monoclinic Ni$_{10}$Ir$_5$OsTe$_{32}$(001) surface in C2/m by the study of adsorption in HSE06 (starting from r2SCAN's structures) → hybrid-DFT (HSE06) adsorption energy for *H -0.02 eV, hybrid-DFT (HSE06) adsorption energy for *S 0.71 eV, HSE06 adsorption energy of H relative to that of S -0.73 eV
orthorhombic HfGe(001) surface in Pnma by the study of adsorption in HSE06 (starting from r2SCAN's structures) → hybrid-DFT (HSE06) adsorption energy for *H -0.02 eV, hybrid-DFT (HSE06) adsorption energy for *N -0.60 eV, HSE06 adsorption energy of H relative to that of N 0.57 eV
tetragonal VGaAl$_2$(112) surface in I4/mmm by the study of adsorption in HSE06 (starting from r2SCAN+rVV10's structures) → hybrid-DFT (HSE06) adsorption energy for *H -0.51 eV
orthorhombic ScNb$_3$C$_4$(201) surface in Cmmm by the study of adsorption in HSE06 (starting from r2SCAN's structures) → hybrid-DFT (HSE06) adsorption energy for *H -0.39 eV
monoclinic Ni$_{10}$Co$_5$OsTe$_{32}$(001) surface in C2/m by the study of adsorption in HSE06 (starting from r2SCAN's structures) → hybrid-DFT (HSE06) adsorption energy for *H -0.31 eV, hybrid-DFT (HSE06) adsorption energy for *S 0.52 eV, HSE06 adsorption energy of H relative to that of S -0.83 eV
trigonal Pd(SeO$_3$)$_2$(0001) surface in P-3, slab: large by the study of adsorption in HSE06 (starting from r2SCAN+rVV10's structures) → hybrid-DFT (HSE06) adsorption energy for *H -1.06 eV
monoclinic NaAgGa$_2$O$_4$(010) surface in Pc, slab: large by the study of adsorption in HSE06 (starting from r2SCAN's structures) (remark: at this coverage) → hybrid-DFT (HSE06) adsorption energy for *H -0.25 eV
LiCa3CoO6 in R-3c, (11-20) surface by the study of adsorption in HSE06 (starting from r2SCAN's structures) → hybrid-DFT (HSE06) adsorption energy for *H -2.58 eV
MgB2C2 in Cmce, (001) surface, slab: large by the study of adsorption in HSE06 (starting from r2SCAN's structures) → hybrid-DFT (HSE06) adsorption energy for *H -1.39 eV
gallium nitride (GaN), (10-10) facet by the study of adsorption in HSE06 (starting from r2SCAN's structures) → hybrid-DFT (HSE06) adsorption energy for *H -0.65 eV
trigonal PrCuGeH(01-12) surface in P-3m1 by the study of adsorption in HSE06 (starting from r2SCAN's structures) → hybrid-DFT (HSE06) adsorption energy for *H -0.44 eV, hybrid-DFT (HSE06) adsorption energy for *S -1.64 eV, HSE06 adsorption energy of H relative to that of S 1.20 eV
ullmannite-type IrSbSe(100) surface by the study of adsorption in HSE06 (starting from r2SCAN+rVV10's structures) (remark: at this coverage) → hybrid-DFT (HSE06) adsorption energy for *H -0.68 eV